{"formula": "orthorhombic NiSi", "sg": "Pnma", "case": "isolated [001] nanowire with a diameter of 0.57 nm, made, Ni6Si6 per period, 12 atoms in total", "xc": "r²SCAN", "remark": "not checked against measurements; partly reconstructed from the ideal cut; magnetic here, unlike the bulk, perhaps spuriously", "excess energy with respect to bulk at 0 K [eV atom⁻¹]": 1.138, "(E − E_bulk)/A at 0 K (A the nominal surface area) [J/m²]": 2.19}
{"formula": "alpha-Al2O3", "case": "Cu substituting for Al, +1 charge state, S = 1/2, symmetry close to C1", "xc": "r²SCAN on HSE06 geometries", "integrated spin density summed over all Al sites [electrons]": 0.00, "integrated spin density summed over all Cu sites [electrons]": 0.48, "integrated spin density summed over all O sites [electrons]": 0.52}